First-principles data

ωB97M-V/SMD//B3LYP-D4 run on water-induced Al–N bond scission in aqueous Al(OH)2(H2O)-NHAl(OH)2(H2O) (a molecular model of AlN), hydrolysis in pure water, 3 additional explicit water molecules (remark: this method missed its lab check; the change with temperature is unreliable; the metal has fewer neighbors than in many solids, so may react far more easily than its film; the metal may hold too few waters; ωB97M-V's barriers on metals are below measured ones; forms with a further bridge, which can be much lower, were left out) finished: log10(k_Eyring/s⁻¹) per bond at 80 °C in pure water = 4.4, log10(k_Eyring/s⁻¹) per bond at 160 °C in pure water = 4.6
PBE0-D3(BJ)/SMD//B3LYP-D4 run on the aqueous cleavage of the Ge-O bond of GeH3-OH by water, 3 further explicit waters, in pure water, associative path (remark: this method missed its lab check; the change with temperature is unreliable) finished: log10(k_Eyring/s⁻¹) per bond at 80 °C in pure water = -1.9, log10(k_Eyring/s⁻¹) per bond at 160 °C in pure water = -0.6
PBE0-D3(BJ)/SMD//B3LYP-D4 run on Ti–O bond cleavage in Ti(OH)3-OTi(OH)3 (a cluster model of TiO2) by OH⁻ in aqueous solution, no further explicit solvent waters, etchant at 1 M, hydrolysis pathway (remark: this method missed its lab check; the change with temperature is unreliable; the metal has fewer neighbors than in many solids, so may react far more easily than its film; the metal may hold too few waters; with so few waters the barrier may be far off; ωB97M-V's barriers on metals are below measured ones; forms with a further bridge, which can be much lower, were left out) finished: common logarithm of the transition-state theory (TST) rate per bond per second in 1 molar etchant at 80 °C = 7.2
ωB97M-V/C-PCM//B3LYP-D4 run on aqueous-phase scission of the Si-N linkage of the cluster SiF3-N(SiH3)2 (model for Si3N4) by AcOH, 3 added explicit waters, c(etchant) = 1 mol/L, along the associative path (remark: this method missed its lab check; the change with temperature is unreliable; another of the molecules may react from a side branch more easily; ωB97M-V's Si-N barriers are far below those from measured etch rates) finished: common logarithm of the transition-state theory (TST) rate per bond per second in 1 molar etchant at 80 °C = 2.8
ωB97M-V/C-PCM//B3LYP-D4 run on the aqueous cleavage of the Si-O bond of SiF3-OSiH3 (a cluster model of SiO2) by water, 4 further explicit waters, in pure water, associative path (remark: this method missed its lab check; the change with temperature is unreliable) finished: log10(k_Eyring/s⁻¹) per bond at 80 °C in pure water = 5.6, log10(k_Eyring/s⁻¹) per bond at 160 °C in pure water = 5.4
r2SCAN-D4/SMD//B3LYP-D4 run on aqueous-phase scission of the silicon–oxygen bond in Si(OH)F2-OSiH3 (a molecular model for SiO2) by HF, no explicit water beyond the model, etchant concentration 1 mol·L⁻¹, associative mechanism (remark: this method missed its lab check; the change with temperature is unreliable) finished: common logarithm of the transition-state theory (TST) rate per bond per second in 1 molar etchant at 80 °C = -0.8
LC-ωPBE-D3(BJ)/SMD//B3LYP-D4 run on Si–O bond cleavage in Si(OH)F2-OSi(OH)3 (a cluster model of SiO2) by H2F3⁻ in aqueous solution, 3 added explicit waters, c(etchant) = 1 mol/L, along the associative path (remark: this method missed its lab check; the change with temperature is unreliable) finished: common logarithm of the transition-state theory (TST) rate per bond per second in 1 molar etchant at 80 °C = 7.6
r2SCAN-D4/SMD//B3LYP-D4 run on In-O bond-breaking step in the wet etch of In(OH)2(H2O)-OSi(OH)3 (cluster model of In silicate) by aqueous HF with H3O⁺, reactants plus 3 explicit H2O, preformed etchant complex conc. 1 M, incoming group attaches to the metal first (remark: this method missed its lab check; the change with temperature is unreliable; the metal has fewer neighbors than in many solids, so may react far more easily than its film; the metal may hold too few waters; ωB97M-V's barriers on metals are below measured ones; forms with a further bridge, which can be much lower, were left out) finished: log10 of the Eyring rate constant per bond (s⁻¹) at 80 °C and 1 M preassociated etchant = 6.8
r2SCAN-D4/SMD//B3LYP-D4 run on oxidation of the Si–H bond in the silicon cluster model Si(SiH3)2F–H by ClO⁻ in aqueous solution, microsolvated by 3 additional H2O, c(etchant) = 1 mol/L, oxidation in multiple steps (remark: this method missed its lab check; the change with temperature is unreliable; only the oxidant's O transfer was searched, and its Cl transfer may be much faster) finished: common logarithm of the transition-state theory (TST) rate per bond per second in 1 molar etchant at 80 °C = 5.9
LC-ωPBE-D3(BJ)/SMD//B3LYP-D4 run on the aqueous oxidation of the Si-Si bond of SiF-Si at a corner of a ten-atom cage cut from silicon and capped with H, as on a (111) face (a cluster model of silicon) by HO2⁻, 3 further explicit waters, etchant at 1 mol/L, multistep oxidation (remark: this method missed its lab check; the change with temperature is unreliable) finished: common logarithm of the transition-state theory (TST) rate per bond per second in 1 molar etchant at 80 °C = 1.4
DLPNO-CCSD(T)/CBS//B3LYP-D4 plus ωB97M-V/SMD solvation run on Si-H cleavage reaction between the F⁻ anion and silicon in aqueous media (cluster model: Si(SiH3)3-H), 4 added explicit waters, c(etchant) = 1 mol/L, along the associative path (remark: this method missed its lab check; the change with temperature is unreliable) finished: common logarithm of the transition-state theory (TST) rate per bond per second in 1 molar etchant at 80 °C = -7.8
PBE0-D3(BJ)/SMD//B3LYP-D4 run on the aqueous oxidation of the Si-Si bond of SiH2(SiH3)-SiH3 (a cluster model of silicon) by H2O2, 2 further explicit waters, etchant at 1 mol/L, multistep oxidation (remark: this method missed its lab check; the change with temperature is unreliable) finished: common logarithm of the transition-state theory (TST) rate per bond per second in 1 molar etchant at 80 °C = -6.5